With transition-state theory on HSE06-D3(BJ)//r2SCAN+rVV10, we obtain for the reaction O-H* + BCl3 → O-BCl2* + HCl on methylated amorphous SiO<sub>2</sub> with 2.8 × 10¹⁴ Si-CH<sub>3</sub>/cm² and 1.4 × 10¹⁴ OH/cm² (SiOCH model) (1.45 nm² cell, gas at 10 Pa) (remark: r2SCAN+rVV10 missed its lab check on sticking probabilities; one patch of a glass that a learned potential made; the slab may have a lower form) an Arrhenius activation energy referenced to the adsorbed state at 250 °C of 0.51 eV, a lg(k/s⁻¹) for the reaction starting from the adsorbed state, 250 °C of 8.1, a log10(k<sub>rev</sub>/s⁻¹) at 250 °C of 2.3 and a base-10 logarithm of the reactive sticking coefficient, 250 °C of -4.9. Calculations on a free-standing (101) film of 8 cation layers cut from polar orthorhombic (Pca21) HfO2 (polar axis c, with 1 × (O added as a peroxide) on each face per 36 Å² cell) with r2SCAN+rVV10 (remark: not checked against measurements; it may have no barrier to the lower form; only metastable) yield an interlayer separation Δz between cation planes 1 and 2 (plane 1 at the positive polar surface) of 1.478 Å, an interlayer separation Δz between cation planes 2 and 3 (plane 1 at the positive polar surface) of 1.965 Å, an interlayer separation Δz between cation planes 3 and 4 (plane 1 at the positive polar surface) of 1.734 Å, an interlayer separation Δz between cation planes 4 and 5 (plane 1 at the positive polar surface) of 1.830 Å, an interlayer separation Δz between cation planes 5 and 6 (plane 1 at the positive polar surface) of 1.857 Å and an interlayer separation Δz between cation planes 6 and 7 (plane 1 at the positive polar surface) of 1.909 Å. Calculations on the gas-phase reaction Ti(vinyl)(OMe)3 → Ti(OMe)3 + vinyl with a collision-limit estimate on ωB97M-V//PBE0-D3(BJ) (remark: not checked against measurements) yield a log10 of an upper bound on the high-pressure rate constant in s⁻¹ at 200 °C of -8.3, a log10 of an upper bound on the high-pressure rate constant in s⁻¹ at 300 °C of -3.2 and a log10 of an upper bound on the high-pressure rate constant in s⁻¹ at 400 °C of 0.3. With RPBE, we obtain for a single Co adatom on Cu(100) under 1.5% of biaxial tension (remark: the same calculation in r2SCAN+rVV10 missed its lab check on metal adatoms) an adatom binding energy relative to the free atom (negative = bound) of -2.658 eV. Calculations on the reaction TiHF* → TiH* + F* on N/Ti-terminated TiN(100) with rev-vdW-DF2 yield a stretched Ti-F bond length in the TS geometry (bond breaking) of 3.86 Å, a ν‡ (magnitude of the imaginary frequency, fixed slab) of 31 cm⁻¹, a transition-state net Bader charge of the adsorbate of -0.23 e and a ΔE<sub>ZPE</sub>‡ for the forward reaction of -0.01 eV. With PBEsol ΔSCF on r2SCAN+rVV10 geometries, we obtain for a Mg atom (in HMgO; bonded to O, and to 3 O of the surface) of the adsorbed product of the step O-Mg(C5H5)* + H2O → O-Mg(OH)* + CpH (earlier: MgCp2 binds at O-H and loses Cp as CpH) on OH-terminated amorphous InGaZnO<sub>4</sub> (6.9 OH nm⁻²) (coverage 0.86 per nm²) (remark: its lab check passed, but had no case like this; one small patch, and a learned potential made the glass; the surface is metastable, as it has a lower form; its calibration, in a metal, may not carry over; the product may have lower forms) a Mg 2p3/2 BE (vs. E<sub>vac</sub> of the adsorbate-free surface, one-point calibration to experiment) of 55.45 eV. Calculations on a Zn atom (bonded to 4 O; 3.99 Å from the defect) at an O vacancy holding one H (charge +1; as H on metal; the missing O was bonded to 1 In and 3 Zn; nearest metals Zn at 1.7 Å, In at 2.1 Å, Zn at 2.2 Å, Zn at 2.5 Å and Zn at 3.1 Å) in amorphous In-Zn oxide (In:Zn = 1:3) with HSE06 on r2SCAN geometries (remark: such values missed their lab check; a learned potential made the glass) yield a C_Q(⁶⁷Zn) of 27.7 MHz. With harmonic transition-state theory on optB88-vdW//rev-vdW-DF2, we obtain for the reaction TaHCp2* → TaCp2* + H* on Si-terminated TaSi2(10-12) (remark: the same calculation in rev-vdW-DF2 missed its lab check on barriers; the barrier may be too low, as DFT didn't follow the whole path; the barrier may be far too high, as the path may not begin at the reactant's lowest pose) a decadic logarithm of the forward rate coefficient in s⁻¹ at 200 °C of 2.5, a decadic logarithm of the forward rate coefficient in s⁻¹ at 300 °C of 4.2, a decadic logarithm of the forward rate coefficient in s⁻¹ at 400 °C of 5.5 and a log10 k<sub>b</sub> (s⁻¹ per site, unit coverages) at 300 °C of 5.7.